Formula & Symmetry & System & Method & Remark & Result \\
\hline
Y4P2Te & R-3m & - & r2SCAN+rVV10 & - & layer thickness between outermost nuclei 10.14 Å; layer strain when freed -0.2 %; layer spacing in the crystal 13.32 Å; shortest contact between layers 3.84 Å \\
O$_{5}$Se$_{2}$Zn & Pbcn & nitrogen substitutional on oxygen (N$_{\mathrm{O}}$), Wyckoff position 4c at (0, 0.43, 0.25) & r2SCAN with HSE06 band edges & - & transition level above valence band (0/-1) 1.30 eV; transition level below conduction band (0/-1) 3.10 eV \\
Ta4AlC3 & P63/mmc & dilute As solute & DFT-r2SCAN & it replaces Al; with a chemical potential of -0.16 eV for the replaced atom & heat of solution from its element 0.94 eV \\
α-O$_{3}$SiSr & C2/c & small electron polaron & DFT-r2SCAN & no self-trapped carrier was found & trapping energy 0.00 eV \\
FeNb$_{4}$S$_{8}$ & P6$_{3}$/mmc & (0001) surface, Fe-terminated, with 4 S beneath and, on the other side, terminated by 4 S, with 4 Nb beneath & DFT-r2SCAN & - & mean surface energy 0.52 J/m²; mean tensile surface stress averaged over directions -0.1 N/m \\
KB5O7(OH)2·H2O & P21/c & (001) surface, ending in H over O (out of B2O), O2H (out of O3H), half a plane of O, O (out of O3H), B, B (out of BO), 2 B and O & r2SCAN+rVV10 & - & filled surface states above valence top 0.43 eV; empty surface states below conduction bottom 0.18 eV; tensile surface stress averaged over directions 0.1 N/m \\
Al$_{2}$CrFe$_{3}$ & Cmmm & (021) surface, Al-terminated, with Fe beneath & DFT-r2SCAN & - & work function 4.49 eV \\
GaInO$_{4}$Zn & P2/m & aluminum substitutional on zinc adjacent to a vacancy on the indium sublattice (Al$_{\mathrm{Zn}}$–V$_{\mathrm{In}}$), alloy with ordered site occupancy & DFT-r2SCAN & Al_Zn–v_In can rearrange into a lower defect & transition level above valence band (-1/-2) 0.45 eV \\
BaO$_{4}$Y$_{2}$ & Fd$\bar{3}$m & (111) surface, terminated by a half layer of Y, with Ba beneath, from the bulk band edges & DFT-HSE06 & - & electron affinity -2.15 eV \\
baddeleyite-type HfO$_{2}$ & - & carbon substitutional on oxygen adjacent to a tin substitutional on hafnium (C$_{\mathrm{O}}$–Sn$_{\mathrm{Hf}}$) & DFT-HSE06 & some electrons of C_O–Sn_Hf(-4) may be the host's own; shallow levels aren't counted & lowest stable charge -4 e \\
ICl3 & P21/c & interstitial H, in equilibrium with the phases into which the crystal would decompose & r2SCAN+rVV10 with HSE06 band edges & - & formation energy with Fermi level in mid gap 1.03 eV \\
AgAuCl4 & C2/c & Au vacancy & r2SCAN+rVV10 with HSE06 band edges & further charges may be stable & zero phonon line (hole capture at charge -1) 1.12 eV; relaxation energy (hole capture at charge -1) 0.34 eV; emission peak if radiative (hole capture at charge -1) 0.78 eV; emission width at 300 K (hole capture at charge -1) 0.31 eV \\
Mg3CdO4 & Pmn21 & (100) surface, ending in O over 2 Mg, from the bulk band edges & DFT-HSE06 & - & ionization potential 6.90 eV \\
hexagonal Ga$_{2}$S$_{3}$ & - & small electron polaron & DFT-r2SCAN & no self-trapped carrier was found & trapping energy 0.00 eV \\
IrPSb & P2$_{1}$/c & (100) surface, Sb-terminated, with Ir beneath, from the bulk band edges & DFT-HSE06 & - & electron affinity 3.68 eV \\
OZn & - & silver substitutional on zinc adjacent to a gallium substitutional on zinc (Ag$_{\mathrm{Zn}}$–Ga$_{\mathrm{Zn}}$) & PBE0 & - & binding energy (positive if they attract) (Ag_Zn(0) + Ga_Zn(+1) → Ag_Zn–Ga_Zn(+1)) 0.19 eV; binding energy (positive if they attract) (Ag_Zn(-1) + Ga_Zn(+1) → Ag_Zn–Ga_Zn(0)) 0.56 eV \\